First-principles data

CrFeAl12 (Amm2) was studied in r²SCAN, where its saturation magnetic polarisation J_s equals 0.025 T and its degree of spin polarisation at the Fermi energy equals -17 %.